Crystal & Functional & Remark & Hole barrier from the first layer into the second [eV] \\
\hline
junction between AlxGa1−xN (x = 0.0625) and InxAl1−xN (x = 0.25), coherently strained to (10−10)-oriented GaN & HSE06 + SOC & this method failed a lab check: barrier for holes & 0.270 \\
junction between Si1−xGex (x = 0.28125) and Si1−xSnx (x = 0.09375), coherently strained to (001)-oriented Si & HSE06 + SOC & the electron barrier from the first layer into the second missed its lab check & -0.035 \\